Calculated properties

- cyclo[CH2CHCHCH2CHCHCHCH] adsorbed on Al/Cu-terminated θ-CuAl2(101): detailed balance with unit sticking on rev-vdW-DF2 (remark: this method missed its lab check on binding energies; the surface itself rearranges) log10 of the desorption rate constant in s⁻¹ (200 °C) 7.2, log10 of the desorption rate constant in s⁻¹ (300 °C) 9.2, log10 of the desorption rate constant in s⁻¹ (400 °C) 10.6
- CH3N(CH3)CH2CH2NCH2 adsorbed on Co/Si-terminated CoSi2(110): detailed balance with unit sticking on rev-vdW-DF2 (remark: this method missed its lab check on binding energies) log10 of the desorption rate constant in s⁻¹ (200 °C) -6.4, log10 of the desorption rate constant in s⁻¹ (300 °C) -1.8, log10 of the desorption rate constant in s⁻¹ (400 °C) 1.5
- CH3CHCH2 adsorbed on Al-terminated Ni2Al3(10-11): detailed balance with unit sticking on r2SCAN+rVV10//rev-vdW-DF2 (remark: the same calculation in rev-vdW-DF2 missed its lab check on binding energies) log10 of the desorption rate constant in s⁻¹ (200 °C) 0.2, log10 of the desorption rate constant in s⁻¹ (300 °C) 3.2, log10 of the desorption rate constant in s⁻¹ (400 °C) 5.3
- CH₂CHCCH surface species on a NiAl(100) slab with aluminum termination: detailed balance with unit sticking on RPBE//rev-vdW-DF2 (remark: the same calculation in rev-vdW-DF2 missed its lab check on binding energies) log10 of the desorption rate constant in s⁻¹ (200 °C) -10.6, log10 of the desorption rate constant in s⁻¹ (300 °C) -5.4, log10 of the desorption rate constant in s⁻¹ (400 °C) -1.8
- HCN adsorbed on the Pt(111) surface: detailed balance with unit sticking on optB88-vdW//rev-vdW-DF2 (remark: the same calculation in rev-vdW-DF2 missed its lab check on binding energies) log10 of the desorption rate constant in s⁻¹ (200 °C) 5.7, log10 of the desorption rate constant in s⁻¹ (300 °C) 7.6, log10 of the desorption rate constant in s⁻¹ (400 °C) 8.9
- AlF₃/D0_23-ZrAl₃(110) (Al-terminated): detailed balance with unit sticking on RPBE//rev-vdW-DF2 (remark: the same calculation in rev-vdW-DF2 missed its lab check on binding energies) log10 of the desorption rate constant in s⁻¹ (200 °C) -1.0, log10 of the desorption rate constant in s⁻¹ (300 °C) 2.1, log10 of the desorption rate constant in s⁻¹ (400 °C) 4.2
- cyclo[CH2CH2CH2CHCH] adsorbed on Rh(100): detailed balance with unit sticking on r2SCAN+rVV10//rev-vdW-DF2 (remark: the same calculation in rev-vdW-DF2 missed its lab check on binding energies) log10 of the desorption rate constant in s⁻¹ (200 °C) -3.4, log10 of the desorption rate constant in s⁻¹ (300 °C) 0.2, log10 of the desorption rate constant in s⁻¹ (400 °C) 2.7
- Ni(PF₃)₄ on (010)-oriented NiSi with a mixed Ni/Si terminating layer (crystal axes chosen so that b < a < c): detailed balance with unit sticking on rev-vdW-DF2 (remark: this method missed its lab check on binding energies; the surface itself rearranges) log10 of the desorption rate constant in s⁻¹ (200 °C) 12.7, log10 of the desorption rate constant in s⁻¹ (300 °C) 13.4, log10 of the desorption rate constant in s⁻¹ (400 °C) 13.8
- cyclo[CH₂CH₂CH₂CH₂CH₂CH₂] adsorbed on Mo/Si-terminated tetragonal MoSi₂(110): detailed balance with unit sticking on r2SCAN+rVV10//rev-vdW-DF2 (remark: the same calculation in rev-vdW-DF2 missed its lab check on binding energies) log10 of the desorption rate constant in s⁻¹ (200 °C) 8.5, log10 of the desorption rate constant in s⁻¹ (300 °C) 9.7, log10 of the desorption rate constant in s⁻¹ (400 °C) 10.5
- SiH₂(CH₃)₂ adsorbed on the W(110) surface: detailed balance with unit sticking on r2SCAN+rVV10//rev-vdW-DF2 (remark: the same calculation in rev-vdW-DF2 missed its lab check on binding energies) log10 of the desorption rate constant in s⁻¹ (200 °C) -12.1, log10 of the desorption rate constant in s⁻¹ (300 °C) -7.0, log10 of the desorption rate constant in s⁻¹ (400 °C) -3.5
- SiF₃N(CH₃)₂ on the Si-terminated PtSi(011) surface (axes b < a < c): detailed balance with unit sticking on r2SCAN+rVV10//rev-vdW-DF2 (remark: the same calculation in rev-vdW-DF2 missed its lab check on binding energies) log10 of the desorption rate constant in s⁻¹ (300 °C) 9.0
- cyclo[CH2CH2CH2CH2CH2CH2CHCH] adsorbed on Al/Cu-terminated η2-CuAl(001) (axes b < c < a): detailed balance with unit sticking on rev-vdW-DF2 (remark: this method missed its lab check on binding energies) log10 of the desorption rate constant in s⁻¹ (200 °C) 3.7, log10 of the desorption rate constant in s⁻¹ (300 °C) 6.2, log10 of the desorption rate constant in s⁻¹ (400 °C) 7.9
- Ru(dmbd)(CO)3 adsorbed on Ru(10-15), dmbd: 2,3-dimethylbutadiene: detailed balance with unit sticking on rev-vdW-DF2 (remark: this method missed its lab check on binding energies) log10 of the desorption rate constant in s⁻¹ (200 °C) -32.1, log10 of the desorption rate constant in s⁻¹ (300 °C) -23.0, log10 of the desorption rate constant in s⁻¹ (400 °C) -16.7
- CH₃F surface species on a Mo₅Si₃(110) slab with silicon termination: detailed balance with unit sticking on optB88-vdW//rev-vdW-DF2 (remark: the same calculation in rev-vdW-DF2 missed its lab check on binding energies) log10 of the desorption rate constant in s⁻¹ (200 °C) 11.7, log10 of the desorption rate constant in s⁻¹ (300 °C) 11.9, log10 of the desorption rate constant in s⁻¹ (400 °C) 12.1
- CH₂CCH₂(ads) on HfN(100) with Hf/N termination: detailed balance with unit sticking on RPBE//rev-vdW-DF2 (remark: the same calculation in rev-vdW-DF2 missed its lab check on binding energies) log10 of the desorption rate constant in s⁻¹ (200 °C) 4.3, log10 of the desorption rate constant in s⁻¹ (300 °C) 6.6, log10 of the desorption rate constant in s⁻¹ (400 °C) 8.1
- SiCl₂I₂ adsorbed on the Si-terminated HfSi(210) surface (b < c < a): detailed balance with unit sticking on optB88-vdW//rev-vdW-DF2 (remark: the same calculation in rev-vdW-DF2 missed its lab check on binding energies; a pose with a barely broken bond is lower; some starts fell apart, so it may be short-lived) log10 of the desorption rate constant in s⁻¹ (200 °C) -7.9, log10 of the desorption rate constant in s⁻¹ (300 °C) -3.6, log10 of the desorption rate constant in s⁻¹ (400 °C) -0.7